Simulation summary

* Y2Co4SiGe (Amm2), ferromagnetic (100) sheets with alternating magnetization: HSE net magnetic moment μ 0.0 μB per atom
* C4H12Br4FeAs (F-43m), +3% shear strain between [001] and [110]: r²SCAN+D3(BJ) net magnetic moment μ 0.2 μB per atom
* ScNi3Si2 (P6/mmm), in the unit cell of YNi3Si2: AM05 net magnetic moment μ 0.0 μB per atom
* NdMgPO (R-3m): BEEF-vdW net magnetic moment μ 0.8 μB per atom
* FeIr2Zn (P4/mmm): TPSS net magnetic moment μ 0.0 μB per atom
* TlVS2O8 (C2/m): HSE net magnetic moment μ 0.2 μB per atom
* Mn6Co7 (R-3m), at 4 GPa: v2-sregTM (remark: doubtful) net magnetic moment μ 1.5 μB per atom
* SrMnIrAs2 (F222), ε = +1.6% along [001], all other strain components zero: GGA-PBEsol net magnetic moment μ 0.0 μB per atom
* Na3NiO2 (P42/mnm): rSCAN net magnetic moment μ 0.2 μB per atom
* Gd3Pb7 (Cmmm), in the unit cell of Gd3Sn7: HSE net magnetic moment μ 2.1 μB per atom
* TaRuCoGa (P-43m): HSE03 net magnetic moment μ 0.3 μB per atom
* NbCrP (P-62m): HSE net magnetic moment μ 0.0 μB per atom
* Fe3CoAl4 (P4/mmm), at 2 GPa: GGA-PBEsol net magnetic moment μ 0.2 μB per atom
* SrCuCrS3 (P21/m), spins parallel: LDA (VWN)+U net magnetic moment μ 0.5 μB per atom
* FeAl (Pm-3m): MS0 (remark: doubtful: the cells may be in different spin or electronic states, so their differences needn't come from the stated change) net magnetic moment μ 0.3 μB per atom
* NaBaVF6 (P312), -1% biaxial strain in the (0001) plane: LDA net magnetic moment μ 0.2 μB per atom